Computed values

formula, space group, measured, theory, bulk modulus [GPa]
LuYMgSnO6, "P21, No. 4", -, r2SCAN, 163
LiV2Mn6Ru16Al6Si, "Fm-3m, No. 225", -, r2SCAN, 229
Na2CrCl4, "P21/c, No. 14", -, r²SCAN+U, 27
Zr7B8N3, "P-3m1, No. 164", -, r2SCAN, 248
Re4FeAlB2, P-6m2, -, r2SCAN, 269
Fe3NiP2, "Pmc21, No. 26", -, r2SCAN, 178
Co13Pt3, "R3m, No. 160", -, r2SCAN, 222
V3PdSb4, "Cmcm, No. 63", -, r2SCAN, 94
VNiRh4Ga2, "P4/mmm, No. 123", -, PBEsol, 234
CoAlB3O7(OH), Fmm2, -, r2SCAN, 255
LaMnSi2, Cmcm, -, r2SCAN, 85
Cu3O2, "Cmmm, No. 65", -, r²SCAN+U, 85
Zr2TiB2, "P4/mbm, No. 127", -, r2SCAN, 158
Fe3GaO4F4, "Pmc21, No. 26", -, r²SCAN+U, 112
ThWN3, "Pnma, No. 62", -, r2SCAN, 276
iron(II) oxide (FeO), "P21/c, No. 14", "FeO (cubic wustite, Fm-3m): bulk modulus = 149 GPa (298 K, isothermal, nonstoichiometric Fe_xO with x = 0.90-0.98, fitted with pressure derivative 3.5, hydrostatic X-ray compression)", r2SCAN, 167
CoNi5, "P-62m, No. 189", -, r2SCAN, 225
SeIBr, "Pna21, No. 33", -, r²SCAN+D4, 11
Sn2B2O7, "C2/m, No. 12", -, r2SCAN, 226
Ho2OsAl3, P63/mmc, -, r2SCAN, 117
ZrTiVMn3, "P63mc, No. 186", -, LDA, 220
Li3Mg2Ni2IrO8, "Cmm2, No. 35", -, r²SCAN+U, 141
Cs3Ba2SrBi3, "Amm2, No. 38", -, r²SCAN+rVV10, 18
Cr2GeC MAX phase, P63/mmc, bulk modulus = 182 GPa (MAX phase), r2SCAN, 95
MoCo, "P21/m, No. 11", -, r2SCAN, 227
MgHgSe2, "Pmn21, No. 31", -, r²SCAN+rVV10, 51
α-SnO, P4/nmm, bulk modulus = 35 GPa, r²SCAN+U+rVV10, 46
FeCr3O6, R3, -, r²SCAN+U, 230
HgNi3O4, P-3m1, -, r²SCAN+U, 171
Ag2CdAt4, "I-42m, No. 121", -, r²SCAN+rVV10, 18
YRuBO5, "P-1, No. 2", -, r2SCAN, 175
molybdenum oxydichloride (MoOCl2), "C2/m, No. 12", -, r²SCAN+rVV10, 51